| compound | symmetry | system | theory | remark | result |
|---|---|---|---|---|---|
| reaction AlH(N(CH3)3)* → Al(N(CH3)3)* + H* on Al-terminated θ-CuAl2(001) | - | - | r2SCAN+rVV10//rev-vdW-DF2 | this method puts whole depositions too far uphill | reaction energy at infinite separation of the adsorbed species 0.27 eV |
| NH<sub>2</sub>/OH/NH-terminated amorphous Si<sub>2</sub>N<sub>2</sub>O (1.7, 3.4 and 3.4 groups/nm², respectively) | - | reaction aniline → NHPh* + H* (by N-H scission, opening one of the surface's Si-N bonds), A = 1.18 nm², P = 10 Pa | transition-state theory on HSE06-D3(BJ)//r2SCAN+rVV10 | r2SCAN+rVV10 missed its lab check on sticking probabilities; its edge-sharing tetrahedra may be unusually reactive; one patch of a glass that a learned potential made; the slab has a lower form; with estimated vibrations | log10 of the first-order rate constant for reaction of the adsorbed species, in s⁻¹, at 250 °C -4.1 |
| decomposition of adsorbed CHOH to adsorbed CH and adsorbed OH on the Co(0001) surface | - | - | r2SCAN+rVV10//rev-vdW-DF2 | not checked against measurements | reaction energy at infinite separation of the adsorbed species -1.18 eV |
| a-HfO<sub>2</sub> (6.7 OH/nm²) | - | O atom (in CH2O; bonded to C, and to 2 Hf of the surface) of reacted HCHO (turned into CH3O2 (with OH from the slab, on Hf)), surface concentration Γ = 0.84 nm⁻² | PBEsol ΔSCF on r2SCAN+rVV10 geometries | its lab check passed, but had no case like this; one small patch, and a learned potential made the glass; other products may be lower | O 1s XPS binding energy referred to the vacuum level of the surface before adsorption and calibrated to a single measured peak 535.82 eV; oxygen 1s core-electron binding energy shift (ΔCEBE) from the same level in the substrate 1.30 eV |
| *Mo(NH<sub>2</sub>)(HF)F<sub>3</sub> → *Mo(NH<sub>2</sub>)F<sub>3</sub> + *HF on β-Mo<sub>2</sub>N(001) (Mo/N-terminated) | - | - | harmonic transition-state theory on r2SCAN+rVV10//rev-vdW-DF2 | the same calculation in rev-vdW-DF2 missed its lab check on barriers; may include the slab's own magnetism; a lower minimum than the products' lies just after the saddle | log10 of the reverse rate constant in s⁻¹ at 300 °C, per site at unit coverages 9.9 |
| amorphous In-Zn mixed oxide with a molar In-to-Zn ratio of 1:1 | - | Zn atom (bonded to 5 O at 1.98 to 2.32 Å), pristine, quenched model 1 | r2SCAN with semicore states | such values missed their lab check; a learned potential made the glass | ⁶⁷Zn NQCC (C_Q) 35.4 MHz |
| cubic TaC (tantalum carbide) | Fm-3m | ruthenium interstitial (Ru<sub>i</sub>) | DFT-r2SCAN | - | Bader charge on Ru -0.05 e; μ(Ru) 0.0 Bohr magnetons; trace of the relaxation volume tensor 24.4 Å3; closest Ru-C contact 1.99 Å; closest Ru-Ta contact 2.20 Å |
| COS adsorbed on α-cristobalite SiO2(101) with 2.4 OSiMe3 and 2.4 OH per nm² | - | coverage 0.61 per nm², intact | ωB97M-V//r2SCAN+rVV10 | not checked against measurements; one of several forms of this termination; at best metastable, as a reacted form is lower in r2SCAN+rVV10 | adsorption energy, negative when adsorption is favourable -0.37 eV |
| HI* dissociation to H* and I* on δ-Ni<sub>2</sub>Si(100) with Ni termination (indexed with b < a < c) | - | - | rev-vdW-DF2 | the saddle is mainly another motion than the bond's breaking | I-H bond length in the transition state (breaking bond) 1.66 Å; rigid-slab imaginary frequency at the first-order saddle point, given as a positive number 35 cm^-1; net charge on the adsorbate at the saddle point (Bader partitioning) 0.10 e; ZPE difference between transition state and initial state -0.02 eV |
| dimerized Si(100)-(2×1) slab bearing one OH per dimer along one side of the row and one H per dimer along the other | - | reaction O-H* + SiMe3(NMe2) → O-SiMe3* + HNMe2 (SiMe3(NMe2) = (dimethylamino)trimethylsilane), A = 1.18 nm² per cell | ωB97M-V//r2SCAN+rVV10 | not checked against measurements | reaction energy with the products still adsorbed, referenced to the separated reactants -1.33 eV; overall reaction energy, separated reactants to separated products -0.99 eV; desorption energy E<sub>des</sub> of the gas-phase product 0.34 eV |
| Pd2Al3 | P-3m1 | off-center N on Pd's site | RPBE + defect scattering theory | not checked against measurements | orientationally averaged specific residual resistivity (dilute limit) 26.1 μΩ cm per at.% |
| gas-phase dissociative electron attachment e⁻ + SiCpCl → SiCl⁻ + Cp | - | - | PBE0-D3(BJ)//ωB97X-D3(BJ) | not checked against measurements | minimum energy thermochemically required for the reaction at 0 K 1.89 eV |
| monoclinic InAl<sub>7</sub>N<sub>8</sub> | Cm | arsenic interstitial (As<sub>i</sub>), ordered alloy | r2SCAN with HSE06 band edges | a lower state may be missing; the guest may have taken a host atom's site; an unsure finite-size correction; the host's gap may be too narrow | (+3/+5) charge transition level above the VBM 1.31 eV; (+3/+5) charge transition level below the CBM 3.22 eV |
| amorphous In-Zn mixed oxide with a molar In-to-Zn ratio of 5:1 | - | O atom (bonded to 4 In at 2.11 to 2.38 Å), pristine, quenched model 1 | r2SCAN with semicore states | such values missed their lab check; a learned potential made the glass | ¹⁷O NMR quadrupolar coupling parameter C_Q -2.24 MHz |
| gas-phase ion-pair formation e⁻ + InH2(NMe2) → InH(NMe2)⁺ + H⁻ + e⁻ | - | - | ωB97M-V//ωB97X-D3(BJ) | not checked against measurements | minimum energy thermochemically required for the reaction at 0 K 8.79 eV |
| gas-phase reaction CH3NC(CH3)NCO → CH3NCCH2 + NHCO | - | - | r2SCAN-D4//ωB97M-V | the same calculation in ωB97M-V missed its lab check on main-group barriers | activation enthalpy of an individual reaction step at 298 K 168.9 kJ/mol |